r2SCAN run on hexagonal AlZn3Ag3 [P63/m, no. 176], neutral antisite Al on the Zn sublattice (Al_Zn), 28-atom simulation cell finished: DOS within ~0.4 eV of EF = 0.237 states/eV per atom
HSE06 run on Fe3Pd13 [Amm2] finished: DOS within ~0.4 eV of EF = 0.421 states/eV per atom, spin polarisation in the vicinity of the Fermi level = -51.91 %, maximum atom-resolved spin moment = 3.826 μB
r²SCAN+rVV10 run on Ba2CaPt7Al2 [R-3m], neutral Pt-on-Al antisite, 48-atom cell, from the pure elements (remark: doubtful) finished: formation energy E_f = 2.05 eV
r2SCAN run on cubic Al12W [Im-3, no. 204], Cd substitutional on Al (Cd_Al), 1 out of 24 finished: DOS within ~0.4 eV of EF = 0.356 states/eV per atom
PBEsol run on tetragonal Ir6ZrHf [P4/mmm, no. 123], vanadium substitutional on Zr, 1 out of 4 finished: DOS within ~0.4 eV of EF = 0.688 states/eV per atom
HSE06 run on orthorhombic In2ZnSc [Cmcm, no. 63], (001) surface, 7.4 Å thick (remark: doubtful) finished: DOS within ~0.2 eV of EF = 0.506 states/eV per atom
LDA run on tetragonal InCd2NaS4 [I-42m, no. 121], (100) surface, 9.0 Å thick finished: E_vac − E_VBM = 5.66 eV
MS0 run on Sr2CaLaIr [P4/mmm], Au substituting for Ir, 1 in 6 (remark: doubtful: it includes the strain energy of another functional's geometry) finished: substitutional energy = -0.97 eV
r²SCAN+rVV10 run on rhombohedral Bi2SnHg [R-3m, no. 166], (11-20) surface, 4.4 Å thick finished: DOS within ~0.2 eV of EF = 0.150 states/eV per atom
r2SCAN run on monoclinic TiGeN2O [Cc, no. 9], (010) surface, 6.0 Å thick finished: γ_surf = 1.48 J/m²
PBEsol run on monoclinic Y2GeO5 (yttrium oxyorthogermanate) [C2/c, no. 15], C substitutional on O (C_O) (site 5 of 5), 1 out of 20 finished: cell spin magnetic moment = 2 μB, maximum atom-resolved spin moment = 0.988 μB
r2SCAN run on orthorhombic AgAu3 [Cmmm, no. 65], Li substitutional on Ag (Li_Ag), 1 out of 8 finished: DOS within ~0.4 eV of EF = 0.258 states/eV per atom
HSE06 run on triclinic TaZr5Hf2N8 [P1, no. 1], C substitutional on N (C_N) (site 8 of 8), 1 out of 16 finished: substitutional energy = 1.83 eV
r2SCAN run on tetragonal W8V [I4/mmm, no. 139], (100) surface, 14.1 Å thick finished: DOS within ~0.2 eV of EF = 0.668 states/eV per atom
r2SCAN run on KInTe2 [I4/mcm], (100) surface, 17.1 Å film finished: E_vac − E_VBM = 5.63 eV
r2SCAN run on tetragonal Ta2CaBaO6 [P4/mmm, no. 123], neutral Ta vacancy (V_Ta), 40-atom supercell, referenced to the pure elements finished: formation energy E_f = -0.85 eV
r2SCAN run on tetragonal NiRh4 [I4/m, no. 87], (100) surface, 8.8 Å thick finished: work function φ = 4.68 eV
PET-OMat-S (machine-learned potential) run on L12 Rh3Ta, Re substitutional on Ta (Re_Ta), 1 out of 8 finished: substitutional energy = 2.32 eV
r²SCAN+rVV10 run on rhombohedral Zn5Be2S4Se3 [R3m, no. 160], Sb substitutional on Se (Sb_Se) (site 1 of 3), 1 out of 9 (remark: doubtful: it includes the strain energy of another functional's geometry) finished: substitutional energy = 3.08 eV
r2SCAN run on tetragonal Ni4ScAs2 [P42/mnm, no. 136], (001) surface, 5.6 Å thick finished: γ_surf = 1.75 J/m²
r²SCAN+rVV10 run on Ru3Ir2NiAl2 [P4/mmm] finished: volume = 13.1 Å³/atom
PET-OMat-S (machine-learned potential) run on tetragonal CdBeSe2 [I-42d, no. 122] finished: E_form = -0.68 eV atom⁻¹
r2SCAN run on orthorhombic Ag4Cu [Immm, no. 71] finished: density = 10.16 g/cm^3, ⟨dNN⟩ = 2.781 Å, average distance d_avg from Cu to the 12 nearest atoms = 2.804 Å
HSE06 run on monoclinic BaPt2GeBi [P21/m, no. 11], (100) surface, 9.5 Å thick finished: work function φ = 3.46 eV
PET-OMat-S (machine-learned potential) run on NiCu8 [I4/mmm], (001) surface, 3.6 Å film finished: γ_surf = 1.70 J/m²
PBEsol run on sanmartinite (zinc tungstate), Re substitutional on Zn (Re_Zn), 1 out of 4 finished: cell spin magnetic moment = 0.999 μB, maximum atom-resolved spin moment = 0.885 μB
r2SCAN run on monoclinic Au4Ca2SO7 [C2, no. 5], two solute atoms far from each other finished: calculated largest eigenvalue gap in the neighborhood of the Fermi level = 1.503 eV, calculated ε(lowest unoccupied) − ε(highest occupied) = 1.503 eV
SCAN+rVV10 run on triclinic AlGa7N5As3 [P1, no. 1] finished: DOS within ~0.4 eV of EF = 0.079 states/eV per atom
r2SCAN run on InGa2Sb3 [C2], Al substituting for In, 1 in 6 (remark: doubtful: it includes the strain energy of another functional's geometry) finished: substitutional energy = 0.24 eV
SevenNet-l3i5 (machine-learned potential) run on SrCaSn2O6 [Pmn21], Cl substituting for O (site 4 of 4), 1 in 24 finished: substitutional energy = 2.72 eV
optB88-vdW run on Ru2GeSn [P4/mmm], (110) surface, 6.5 Å film finished: calculated band-gap energy = 0.00 eV
PBEsol run on scheelite-type ScVO4 [I41/a], Re substituting for V, 1 in 8 (remark: doubtful: two programs disagree under PBEsol) finished: substitutional energy = 4.17 eV